DFT results

rev-vdW-DF2 gives solid Ti(iPr-amd)2Cl2 (molecular crystal, space group P21/c, Z = 8 in the primitive cell, hypothetical structure based on the Zr analogue) (remark: the crystal wasn't fully relaxed) a d_avg(Ti–Cl) of 2.322 Å, a d_avg(Ti–N) of 2.086 Å, a shortest intermolecular Cl···H distance of 2.55 Å, a shortest intermolecular d(H···H) of 1.96 Å and a shortest intermolecular C···H distance of 2.67 Å.